{"compound": "AlGaP2", "space_group": "P-4m2", "method": "r²SCAN", "V/N [Å3/atom]": 20.4}
{"compound": "AlBN2", "space_group": "Cm", "system": "(010) surface, 4.1 Å film", "method": "HSE06@PBE", "ionization potential (IP) [eV]": 5.76}